Computed values

Calculations on MgFeO$_{3}$ (space group R$\bar{3}$) (+2% biaxial strain parallel to (0001), zero out-of-plane strain) with DFT-PBE yield an average distance from each atom to its closest neighbor of 1.939 angstrom, a minimum first-shell coordination distance d$_{min}$ of Fe of 1.909 angstrom and a distance from Fe to its farthest first-shell neighbor of 1.919 angstrom.
With DFT-PBEsol, we obtain for VWO5 (space group Amm2) (on the lattice of IrWO5) an average distance from each atom to its closest neighbor of 1.899 angstrom and an average distance from the V site to its 6 nearest neighbors of 1.967 angstrom.